Benchmark for ScF3 (R-3c)

### Density
| source | value | notes |
|---|---|---|
| PBE | 2.515 g/cm³ | calculated |
| r2SCAN+U+rVV10 | 2.99 g/cm³ | calculated |
| r²SCAN | 2.64 g/cm³ | calculated |
| PBEsol | 2.605 g/cm³ | calculated |
| measured | 2.62 g/cm³ | - |